Simulation summary

formula, space group, functional, reflectance at 450 nm [%], reflectance at 550 nm [%], reflectance at 633 nm [%], reflectance at 650 nm [%]
Pt2AgSi4, "R-3m, rhombohedral", r2SCAN meta-GGA, 41, 50, 55, 57
Ba2CuAu4Ga3, "P-4m2, tetragonal", r2SCAN meta-GGA, 59, 64, 64, 63